a single adsorbed Cu atom on Cu(100) surface-alloyed with Ge to 25% of the top layer was studied in transition-state theory on PBEsol with r2SCAN+rVV10's prefactor (remark: not checked against measurements; the added element's arrangement is assumed), where its Γ_hop per path in the easiest direction at 25 °C equals 110 s⁻¹, its Γ_hop per path in the easiest direction at 100 °C equals 15000 s⁻¹, its Γ_hop per path in the easiest direction at 250 °C equals 3.9e+06 s⁻¹ and its Γ_hop per path in the easiest direction at 400 °C equals 8.5e+07 s⁻¹.